Computed values

relaxed-Si0.5Ge0.5(001)/SiO2 heterostructure, Ge atom (bonded to 2 Si at 2.40 to 2.43 Å and 2 Ge at 2.44 to 2.47 Å; 1.9 Å into the Si0.5Ge0.5 from the interface) in a stack
functional: HSE06 ΔSCF
remark: atoms' shifts narrowly missed their lab check; one small model of the interface; the alloy is an ordered stand-in
core-level Ge 2p binding-energy shift (relative to the mean line inside the Si0.5Ge0.5): 0.00 eV

H-passivated Si(110) with a single H bonded to every outermost Si atom, reaction Si-H* + Si2H6 → Si-SiH3* + SiH4, A = 1.25 nm², P = 10 Pa
functional: transition-state theory on ωB97M-V//r²SCAN+rVV10
remark: r2SCAN+rVV10 missed its lab check on sticking probabilities
Arrhenius activation energy of the reaction from the adsorbed state (250 °C): 2.64 eV
log10 of the rate constant of the reaction from the adsorbed state in s⁻¹ (250 °C): -14.1
log10 of the reverse rate constant in s⁻¹ (250 °C): -16.4
log10 of the reaction probability per collision (250 °C): -27.1

a-SiO2 (4.1 OH/nm²), C atom (in C6H16NSi; bonded to 3 H and Si; one of 2 alike) of the adsorbed product of the step O-H* + SiMe3(NEt2) → O-SiMe2(NEt2)* + CH4, coverage 0.69 × 10¹⁴ cm⁻²
functional: r²SCAN+rVV10
remark: one small patch, and a learned potential made the glass; the surface is metastable, as it has a lower form; the product may have lower forms
bond length C-H: 1.09 Å
bond length C-Si: 1.86 Å
height above the adsorbate-free surface's top heavy atom: 1.7 Å

the reaction C2H4* + O* → CH2CH* + OH* on Ir(111)
functional: harmonic transition-state theory on rev-vdW-DF2
remark: this method missed its lab check on barriers
log10 of the forward rate constant in s⁻¹ (200 °C, per site at unit coverages): 0.9
log10 of the forward rate constant in s⁻¹ (300 °C, per site at unit coverages): 3.0
log10 of the forward rate constant in s⁻¹ (400 °C, per site at unit coverages): 4.5
log10 of the backward rate constant in s⁻¹ (300 °C, per site at unit coverages): 3.7

Al vacancy diffusion along the Σ3(112)[1-10] symmetric tilt grain boundary in CsCl-type NiAl
functional: DFT-r2SCAN
remark: not checked against measurements
segregation energy from the same defect in bulk NiAl (negative if bound): -0.39 eV

a-Al2O3 (7.2 OH/nm²), reaction HBpin → B(pin)* + H* (HBpin = pinacolborane), 1.11 nm² supercell
functional: HSE06-D3(BJ)//r²SCAN+rVV10
remark: r2SCAN+rVV10 missed its lab check on barriers; includes a surface proton's move; one patch of a glass that a learned potential made; the slab has a lower form
activation barrier (from the adsorbed state): 0.89 eV

PtCuAsS2 (Cmc21, #36), r²SCAN geometry, a < c < b setting
functional: r²SCAN + Boltzmann transport with a constant mean free path
remark: this method missed its lab check; its Fermi surface is small, so slight doping could change this greatly; it has a gap, or nearly one, in some functional, so may be no metal
ordinary weak-field Hall coefficient at 295 K (negative if electron-like) (field along a): -483 ×10⁻¹⁰ m³/C
ordinary weak-field Hall coefficient at 295 K (negative if electron-like) (field along b): -212 ×10⁻¹⁰ m³/C
ordinary weak-field Hall coefficient at 295 K (negative if electron-like) (field along c): -119 ×10⁻¹⁰ m³/C
ordinary weak-field Hall coefficient at 295 K (negative if electron-like) (averaged over directions): -271 ×10⁻¹⁰ m³/C

Hf0.5Zr0.5O2:Ce (Pca2₁, Ce on 6.25% of cation sites), in-plane lattice fixed to the polar phase's (001) plane at 0% biaxial strain, most stable orientation of this phase, one Hf15Zr15Ce2O64 special quasirandom structure
functional: HSE06 on r²SCAN+rVV10 geometries
remark: not checked against measurements
highest filled level relative to the polar Pca21 film's (aligned at the anions): 0.00 eV
lowest empty level relative to the polar Pca21 film's (aligned at the anions): 0.00 eV

a-InGaZnO4 model prepared by cooling at 270 K/ps, Zn atom (with a share of the trapped electrons; neighbours O at 1.98, 2.17 and 2.20 Å; nearest metal In at 2.58 Å; 1.57 Å from the defect) at an O vacancy holding one H (charge -1; as H on metal; the missing O was bonded to 1 In, 1 Ga and 1 Zn; nearest metals Zn at 1.6 Å, In at 2.0 Å, Ga at 2.5 Å, Zn at 3.1 Å and Zn at 3.5 Å)
functional: LAK on r²SCAN geometries
remark: such values missed their lab check; a learned potential made the glass; it may ionize in a larger cell; metals trap two of the electrons, and in HSE06 such forms are almost never as stable as charge +1; includes a lasting rearrangement of the glass
quadrupole coupling C_Q of ⁶⁷Zn: -26.4 MHz
field-gradient asymmetry η: 0.52

As in place of one Si atom 0.7 Å below the Si/Ti-terminated TiSi(210) surface, axes b < c < a
functional: r²SCAN+rVV10 on rescaled rev-vdW-DF2 geometries
remark: the same calculation in rev-vdW-DF2 missed its lab check on pure metals
substitution energy (As taken from gaseous AsH3 minus 3/2 H2, Si returned to solid Si): -1.01 eV
segregation energy (from the like site 5.0 Å deep, negative if this site is favored): -0.58 eV

β-Si3N4(0001) surface with 6.0 NH2/nm² and 6.0 NH/nm², reaction N-H* + WF6 → N-WF5* + HF (first ligand exchange), 1.50 nm² surface cell
functional: r²SCAN+rVV10
remark: not checked against measurements; other bonds change too
adsorption energy before reaction (negative if bound): -1.08 eV
reaction energy (from the separated reactants to the separated products): -0.61 eV
reaction energy (from the separated reactants to the adsorbed products, before desorption): -0.71 eV
desorption energy of the gaseous product: 0.10 eV

cubic zinc-blende Al0.83Sc0.17N with 12.5% of the cations substituted by La, fully relaxed Al34Sc8La6N48 supercell, one special quasi-random structure
functional: r²SCAN+rVV10
effective coordination number of Al: 3.9
mean bond length of Al: 1.918 Å
effective coordination number of Sc: 4.0
mean bond length of Sc: 2.080 Å
effective coordination number of La: 4.0
mean bond length of La: 2.335 Å

otherwise hydrogen-covered germanium (110) surface, reaction Si2H6(g) → SiH3* + SiH3* (dissociative adsorption) at two bonded surface atoms (bare Ge and bare Ge), 1.36 nm² surface cell
functional: r²SCAN+rVV10
zero-point correction to the activation barrier (from the adsorbed state): -0.04 eV
zero-point correction to the transition-state energy (relative to the separated reactants): -0.03 eV
zero-point correction to the adsorption energy before reaction: 0.01 eV
zero-point correction to the reaction energy (from the separated reactants to the product): 0.06 eV

nitrogen incorporated in place of oxygen in an amorphous In-Zn-O network (In-to-Zn ratio of 1 to 1), O site, original bond lengths Zn–O 1.95 Å, In–O 2.07 Å, Zn–O 2.08 Å, In–O 2.14 Å
functional: HISS
remark: a learned potential made the glass; not checked against measurements, and a related check on crystals missed; a single hole may be bound too weakly; one site in one model
effective correlation energy U: 0.44 eV

gas-phase dissociative electron attachment e⁻ + Mg(NEt2)(OH) → Mg(OH) + NEt2⁻
functional: r²SCAN-D4//ωB97X-D3(BJ)
remark: not checked against measurements
thermochemical threshold energy at 0 K: 2.12 eV

monoclinic zirconium oxide, silicon substitutional on zirconium, charge +1, spin 1/2, about C1 symmetry, nucleus: Zr with 7 O at 2.04 to 2.30 Å, 3.51 Å from the atom with the most spin
functional: DD-PBE0 on HSE06 geometries
remark: the isotropic part lacks core polarization
axial ⁹¹Zr hyperfine coupling b (A∥ = a + 2b): -0.34 MHz

bare monoclinic HfO2(-111), one impact of a neutral 35 eV Ar atom, incident along the normal, aimed at a point 0.1 Å from the highest atom, which is O, on a line that passes 0.10 Å from O at the top and 1.82 Å from Hf 0.9 Å below the top, slab at 0 K, depths below the host's highest atom, negative above it
functional: r²SCAN molecular dynamics
remark: one trajectory, not a mean
kinetic energy of the projectile (at 57.4 fs): 0.29 eV
kinetic energy of the projectile (at 98 fs): 0.39 eV
kinetic energy of the projectile (at 137.3 fs): 0.64 eV
kinetic energy of the projectile (at 171 fs): 0.71 eV
kinetic energy of the projectile (at 205.6 fs): 0.70 eV

nickel (Ni) (Fm-3m, #225), copper replacing nickel at the pure edge (1/2)⟨110⟩ dislocation, dislocation with b = 1/2⟨110⟩ lying along ⟨112⟩ in the (111) slip plane, defect–image distance 8.7 Å along the line
functional: RPBE
distance from Cu to its nearest atom (at the core): 2.45 Å
Löwdin charge of Cu (at the core): 0.37 e
distance of its best site from the core's centre: 3.0 Å
excess Voronoi volume of its best site in the clean core: 6.4 %

wurtzite AlN with Zn on 16.7% of the cation sites and Si on 16.7% of the cation sites, (0001) film at -3% biaxial strain, one quasi-random Al32Zn8Si8N48 cell
functional: DFT-PBEsol
remark: not checked against measurements
static permittivity perpendicular to c (at fixed strain): 8.59
static permittivity along c (at fixed strain): 9.88

the reaction SiHN(C(CH3)(NCH(CH3)2))(CH(CH3)2)* → SiN(C(CH3)(NCH(CH3)2))(CH(CH3)2)* + H* on Ni/Si-terminated NiSi(111)
functional: r²SCAN+rVV10//rev-vdW-DF2
remark: not checked against measurements; the surface itself rearranges
reaction energy (each species adsorbed separately): -0.88 eV

OSiO* on Mo(321)
functional: RPBE//rev-vdW-DF2
remark: the same calculation in rev-vdW-DF2 missed its lab check
formation energy (against H2O(g), SiH4(g) and H2(g)): -3.13 eV

bilayer of GaSe-type Ga2SSe (Se-Ga-Ga-S from the bottom) on H-MoTe2 in AbA BccB stacking, stacking written from the bottom layer up, anion sites capitalized, lattice mismatch fully accommodated by strain
functional: HSE06-D3(BJ) on r²SCAN+rVV10 geometries
remark: not checked against measurements
electrostatic potential step (vacuum above minus below): -191.0 mV

Ba-doped tetragonal (P42/nmc) Hf0.5Zr0.5O2 with Ba on 3.12% of cation sites and compensating vacancies on 1.56% of O sites, in-plane lattice fixed to the polar phase's (001) plane at -1% biaxial strain, most stable orientation of this phase, one Zr16Hf15BaO63 special quasirandom structure
functional: DFT-PBEsol
remark: not checked against measurements; the tetragonal cell is distorted, and is tetragonal only on average
shortest edge of the pseudocubic cell: 4.987 Å
middle edge of the pseudocubic cell: 5.142 Å
longest edge of the pseudocubic cell: 5.210 Å

monoclinic (P21/c) Hf0.5Zr0.5O2 with V on 12.5% of the cation sites and N on 6.25% of the anion sites, stress-free, one quasi-random Hf14Zr14V4O60N4 cell
functional: r²SCAN+rVV10
effective coordination number of O: 3.2
mean bond length of O: 2.101 Å
effective coordination number of N: 1.0
mean bond length of N: 1.657 Å